crystal, symmetry, case, theory, remark, result
aluminum nitride, -, "(S_N–Li_Al) defect complex, charge 0, spin 1/2, about Cs symmetry, nucleus: N with 4 Al at 1.89 to 1.90 Å, 2.88 Å from the atom with the most spin", r2SCAN on HSE06 geometries, in a test radical the isotropic part was over 25% off the all-electron value, isotropic ¹⁴N hfcc 3.25 MHz; axial part b of the ¹⁴N hyperfine interaction (A∥ = a_iso + 2b) 2.32 MHz
gallium nitride, -, "(V_N–Sc_Ga) defect complex, charge -1, spin 1, about Cs symmetry, nucleus: N with 4 Ga at 1.92 to 2.00 Å, 3.64 Å from the atom with the most spin, mean of 4 alike", r2SCAN on HSE06 geometries, the ground state is unsure; in a test radical the isotropic part was over 25% off the all-electron value, isotropic ¹⁴N hfcc 17.7 MHz; axial part b of the ¹⁴N hyperfine interaction (A∥ = a_iso + 2b) 1.65 MHz
boron nitride, #216, "(H_i–O_N) defect complex, charge +1, spin 1/2, about C3v symmetry, nucleus: N with 4 B at 1.54 to 1.57 Å, 4.54 Å from the atom with the most spin, mean of 3 alike", DD-PBE0 on HSE06 geometries, this charge is never the stable one, isotropic ¹⁴N hfcc 3.52 MHz; axial part b of the ¹⁴N hyperfine interaction (A∥ = a_iso + 2b) 0.49 MHz; CQ(¹⁴N) -0.18 MHz; spin density integrated over the atom's Voronoi cell 0.008 electrons